| Crystal | Space group | Method | Volume [Å³/atom] |
|---|---|---|---|
| Co2MnS6 | P21/c | GGA-PBE | 14 |